First-principles data

surface reaction NH₂(ads) + O(ads) → NH(ads) + OH(ads) on γ-TiAl(110), Al-terminated / harmonic transition-state theory on rev-vdW-DF2 (remark: this method missed its lab check on barriers; the saddle has no imaginary mode on a rigid slab) / log10(k_rev/s⁻¹) at 300 °C, per site at unit coverages: 10.1
(101)-oriented α-cristobalite SiO₂ with 4.9 single surface silanol groups per square nanometer, etch step (*O)3Si(OCH3) + HF(g) + H2O(g) → (*O)2SiF(OCH3) + *OH + H2O(g) (HF breaking the Si-O back bond, with H2O as the proton's relay), 1.63 nm² cell / HSE06-D3(BJ)//r²SCAN+rVV10 with a CCSD(T) cluster correction (remark: r2SCAN+rVV10 missed its lab check on barriers; the product is barely a minimum) / energy barrier for the back reaction from the adsorbed product complex: 0.12 eV
clean α-Al₂O₃(0001) slab, C atom (in C3H9Si; bonded to 3 H and Si; C-Si 1.90 Å) of the adsorbed product of the step SiMe3Cl → SiMe3* + Cl*, coverage 0.73 per nm² / r²SCAN ΔSCF on r²SCAN+rVV10 geometries (remark: its lab check passed, but had no case like this; the product may have lower forms) / C 1s BE (vs. E_vac of the adsorbate-free surface, one-point calibration to experiment): 289.51 eV
the reaction SiN* → N* + Si* on Ru(0001) / optB88-vdW//rev-vdW-DF2 (remark: not checked against measurements) / reaction energy with each species adsorbed separately: -0.53 eV
the gas-phase dissociation HNO3 → NO3 + H, parent molecule: nitric acid / CCSD(T)//ωB97X-D3(BJ) (remark: not checked against measurements) / bond dissociation energy D_0: 4.40 eV
B2 PdAl in Pm-3m / r²SCAN + SOC (remark: not checked against measurements) / dimensionless electron–phonon coupling λel-ph: 0.434 / transport electron-phonon coupling constant λtr: 0.523 / ω_log: 14.0 meV
orthorhombic Al1 Zr1 in Cmcm, stoichiometric crystal / PBEsol + transition-state theory with r²SCAN vibrations (remark: the same calculation in r2SCAN missed its lab check on diffusion in compounds; a lower path may exist) / Ea of the net-transport (non-tracer) diffusivity of Al along a at 300 °C: 2.90 eV / base-10 logarithm of the net-transport diffusion coefficient of aluminum along [100], as distinct from its tracer value, in cm²/s at 100 °C: -40.1 / base-10 logarithm of the net-transport diffusion coefficient of aluminum along [100], as distinct from its tracer value, in cm²/s at 300 °C: -26.4 / base-10 logarithm of the net-transport diffusion coefficient of aluminum along [100], as distinct from its tracer value, in cm²/s at 400 °C: -22.6
Si(111) with one H on each top Si atom, etch step I2(g) → I (on its neighbour I) + I (on the site's own Ge), with the surface's Ge-I parted, which frees I2 (the first reaction of I2 near the Ge-Si back bond of (*Si)GeI3), 1.15 nm² cell / HSE06-D3(BJ)//r²SCAN+rVV10 (remark: r2SCAN+rVV10 missed its lab check on barriers; another bond may react more easily) / barrier height measured from the adsorbed state: 1.16 eV / ETS relative to the separated reactants: 0.41 eV / transition-state energy relative to the final state, ETS − EFS: 1.13 eV / Ea,overall (largest rise from any state to a later one): 1.16 eV
•N≡Si2Ga center near the Si₃N₄ interface with polar GaN surfaces, 1.3 Å into the amorphous Si3N4 from interface 1, the Ga face, (0001), of GaN against Si3N4, total charge 0, reaction: N-H + H′2 → N-H′ + HH′ / r2SCAN (remark: one path at one site in one model; an end point may not be fully relaxed; the path dips below its end; not checked against measurements) / reaction energy (negative = exothermic): 0.00 eV
Cu_i in amorphous ZrSiO₄, charge +2, Fermi level at mid-gap, mean over cells' lowest sites / r²SCAN+rVV10 on r²SCAN geometries (remark: not checked against measurements; a learned potential made the glass) / solution energy referenced to bulk Cu: 0.90 eV / solution energy relative to a free Cu atom: -3.23 eV
the reaction CH3OH* → CH2OH* + H* on Si-terminated tetragonal MoSi2(112) / RPBE//rev-vdW-DF2 (remark: not checked against measurements) / reaction energy with each species adsorbed separately: -0.42 eV
gas-phase dissociation ZrF4(thf) → ZrF4 + THF, thf: tetrahydrofuran / ωB97M-V//ωB97X-D3(BJ) (remark: not checked against measurements) / bond dissociation energy D_0: 1.01 eV
F-doped silicon oxide (SiOF) with 7 at.% F (amorphous Si₃₆F₈O₆₈ model), one Kr atom, at one cell's bottleneck, centred 2.34 Å from the nearest atom of the undisturbed glass, closest contact Kr to F 2.87 Å, at the transition state / r²SCAN+rVV10 (remark: the glass is a bond-switching model) / maximum guest harmonic frequency in the frozen-host approximation: 130 cm^-1 / harmonic vibrational frequency of the guest's 2nd highest mode with the glass atoms frozen: 100 cm^-1
amorphous In-Ga-Zn oxide (In:Ga:Zn = 4:1:1), In atom (bonded to 6 O; 3.40 Å from the defect) at an O vacancy holding one H (charge -1; as H on metal; the missing O was bonded to 1 In and 2 Ga; nearest metals Zn at 1.7 Å, In at 1.8 Å, In at 2.3 Å, In at 2.4 Å and Ga at 3.5 Å) / HSE06 on r²SCAN geometries (remark: such values missed their lab check, which had only other elements; a learned potential made the glass; metals trap two of the electrons, and in HSE06 such forms are almost never as stable as charge +1; the sign means little, as η is near 1) / ¹¹⁵In nuclear quadrupole coupling constant (C_Q): 122 MHz
otherwise hydrogen-terminated Si(001) 2x1 surface, reaction SiH2Cl2(g) → SiH2Cl* + Cl* (dissociative adsorption; SiH2Cl goes to the Si atom and Cl to the Ge atom) at neighbouring atoms of two dimers in one row (bare Si and bare Ge), 2.36 nm² cell / r²SCAN+rVV10 / ΔE_ZPE of the intrinsic activation barrier (adsorbed state → TS): -0.02 eV / zero-point vibrational contribution to the energy of the activated complex, relative to the separated reactants: -0.01 eV / ΔE_ZPE of adsorption, prior to reaction: 0.01 eV / zero-point energy correction to the reaction energy from the separated reactants to the product: 0.01 eV
cubic Laves phase TaCr₂, r2SCAN structure / HSE06 + Boltzmann transport with a constant relaxation time (remark: the same calculation in r2SCAN missed its lab check on Hall coefficients for a constant mean free path) / ordinary Hall coefficient R0 in the weak-field limit at 295 K (negative for electron-like carriers): 2.27 ×10⁻¹⁰ m³/C
Ru(0001)/bcc Ta(110) CSL heterointerface containing Mo, most stable site, one solute atom per 0.76 nm², matched at 6:5 surface cells, rotated by 19.5°, Ta strained by 0.2% and -1.8% / r2SCAN (remark: an idealized interface, with no sites tried inside the Ta) / solute-to-nearest-Ru distance for the Mo solute: 2.62 Å / net Bader charge of the Mo solute: 0.86 e / Voronoi volume of the Mo solute: 13.6 Å³
the (010) surface of antipolar orthorhombic (Pbca) HfO2, long axis a, with water at a chemical potential of -1.5 eV from a free molecule's energy at 0 K, lowest termination found / r²SCAN+rVV10 (remark: this method missed its lab check) / surface energy: 1.55 J/m²
single Mo adatom on Cu(111) with Au in a quarter of its top layer / r²SCAN+rVV10 (remark: this method missed its lab check on metal adatoms; the added element's arrangement is assumed) / atomic adsorption energy with respect to the isolated atom (negative means binding): -2.597 eV
hexagonal Hf (hafnium metal) in P6₃/mmc, O trapped at a vacancy / r2SCAN (remark: not checked against measurements; a site further from the vacancy may bind it more) / log10 of the vacancy concentration per host atom required to trap 50% of the O at 100 °C: -1.9 / log10 of the vacancy concentration per host atom required to trap 50% of the O at 400 °C: -1.4 / log10 of the vacancy concentration per host atom required to trap 50% of the O at 800 °C: -1.2
gaseous Sn(SiCl3)Cl3, name: trichloro(trichlorosilyl)tin / ωB97M-V//ωB97X-D3(BJ) / root-mean-square radius of the orbital emptied on vertical ionisation: 2.6 Å
the Σ21 (4-21)[11-2] symmetric tilt grain boundary in diamond-cubic Ge / PBEsol (remark: not checked against measurements) / σGB (grain boundary energy): 0.567 J/m²
C₂H₂(ads) → 2 CH(ads) on Mo₃Si(110) with Si termination / rev-vdW-DF2 (remark: not checked against measurements) / reaction energy with each species adsorbed separately: 0.38 eV
low-density a-InGaZnO₄ model with ρ = 4.75 g·cm⁻³, Zn atom (bonded to 4 O at 1.82 to 2.04 Å), defect-free, quenched sample 5 / HSE06 on r²SCAN geometries (remark: such values missed their lab check; a learned potential made the glass) / electric quadrupole interaction constant C_Q(⁶⁷Zn): -30.9 MHz